Formula & Space group & System & experiment & Theory & Remark & Electron work function [eV] \\
\hline
Mn4NiAuN2 & P-6m2 & (11-20) surface, 4.2 Å film & - & r2SCAN meta-GGA & doubtful & 3.81 \\
Ta$_4$FeRh & - & thin film exposing the (101) face, approximately 8 Å thick, with Mn on the outermost Fe sites & - & HSE06 hybrid DFT & - & 4.37 \\
WMoCrC$_3$ & P3m1, no. 156 & (11$\bar{2}$0) slab, 8.5 Å thick film & - & HSEsol & - & 4.48 \\
Mg$_6$Pd$_2$Cu & P$\bar{3}$m1, no. 164 & (11$\bar{2}$0) slab, 4.6 Å thick film & - & r2SCAN+SOC & - & 3.45 \\
Ru$_4$Ni$_3$ & - & thin film exposing the (100) face, ~8 Å thick ({221} of the parent cubic lattice) & - & HSE06 hybrid DFT & - & 4.63 \\
CaPtAl & P4/nmm, no. 129 & (100) slab, 8.4 Å thick film & - & HSE06 hybrid DFT & - & 3.43 \\
CaYRhGa & Amm2 & (010) surface, 4.0 Å film & - & HSE12s & doubtful & 2.73 \\
Ti$_2$TaNi & P4/mmm, no. 123 & (110) slab, 8.4 Å thick film & - & HSE06 hybrid DFT & - & 4.35 \\
SrPt$_2$As$_2$ & P2$_1$/c, no. 14 & (010) slab, 8.9 Å thick film & - & r2SCAN meta-GGA & - & 3.91 \\
Sr$_3$PdCu & P2$_1$/m, no. 11 & (100) slab, 14.1 Å thick film & - & r2SCAN meta-GGA & - & 3.05 \\
NaOsO$_3$ & Pnma, no. 62 & (100) slab, 8.0 Å thick film & - & r2SCAN meta-GGA & - & 4.73 \\
Mg$_2$La$_3$Au$_3$Sn & Amm2, no. 38 & (010) slab, 13.1 Å thick film & - & BEEF-vdW & - & 3.26 \\
Pd2B & Pnnm & (010) surface, 12.7 Å film & - & DFT (PBEsol) & - & 4.64 \\
anti-post-perovskite V$_3$PN & - & (110) slab, 11.7 Å thick film & - & r2SCAN meta-GGA & - & 3.92 \\
Ti$_3$Cu$_4$Ge$_2$ & P$\bar{6}$2m, no. 189 & (10$\bar{1}$0) slab, 10.6 Å thick film & - & r2SCAN+rVV10 & - & 3.75 \\
YAgCu & I4mm, no. 107 & (110) slab, 12.5 Å thick film & - & r2SCAN meta-GGA & - & 3.52 \\
Zr$_5$NiZn$_4$ & P4/mmm, no. 123 & (110) slab, 9.2 Å thick film & - & HSE06 hybrid DFT & - & 4.09 \\
Nb$_3$Ag$_2$ & I4/mmm, no. 139 & (110) slab, 7.1 Å thick film & - & r2SCAN meta-GGA & - & 4.44 \\
BaCu$_2$GaS$_4$ & I$\bar{4}$2m, no. 121 & (100) slab, 6.3 Å thick film & - & DFT (PBEsol) & - & 5.24 \\
CaCo$_4$In$_6$ & I$\bar{4}$2m, no. 121 & (001) slab, 9.5 Å thick film & - & r2SCAN meta-GGA & - & 4.49 \\
ordered Ta$_{0.5}$Nb$_{0.5}$W$_3$ & Imm2, no. 44 & (100) slab, 7.9 Å thick film & - & r2SCAN+SOC & - & 4.14 \\
Pt$_2$Pd$_4$In & C2/m, no. 12 & (001) slab, 12.5 Å thick film & - & DFT (PBEsol) & - & 5.41 \\
Hf$_3$IrAl$_3$Si$_2$ & P$\bar{6}$2m, no. 189 & (10$\bar{1}$0) slab, 11.3 Å thick film & - & optB88-vdW & - & 3.89 \\
Ir2In3 & P-3m1 & (0001) surface, 16.5 Å film & - & v2-sregTM & - & 4.34 \\
BaPt$_2$Zn$_4$ & P4$_2$/mnm, no. 136 & (100) slab, 7.9 Å thick film & - & r2SCAN meta-GGA & - & 3.83 \\
Sc3Pt2In & P4/mmm & (101) surface, 9.4 Å film & - & vdW-DF2 & - & 4.19 \\
InAlNSb & P3m1, no. 156 & (11$\bar{2}$0) slab, 5.8 Å thick film & - & DFT (PBEsol) & - & 4.69 \\
SrRhGa$_3$ & I4mm, no. 107 & (100) slab, 8.7 Å thick film & - & r2SCAN meta-GGA & - & 3.39 \\
Ta & Im$\bar{3}$m, no. 229 & (001) slab, 14.8 Å thick film & work function 4.15 eV (single crystal, (001) face) & HSE06 hybrid DFT & - & 3.73 \\
C40 TiSi$_2$ & P6$_2$22, no. 180 & (0001) slab, 4.4 Å thick film & TiSi2 (Fddd): work function 3.95 eV & DFT (PBEsol) & - & 4.08 \\
body-centered cubic V & - & (111) slab, 3.4 Å thick film & V (bcc, Im-3m): work function 4.3 eV (photoelectric emission) & r2SCAN meta-GGA & - & 4.23 \\
Ni4InSn6 & I-42m & (100) surface, 10.1 Å film & - & r2SCAN meta-GGA & - & 4.47 \\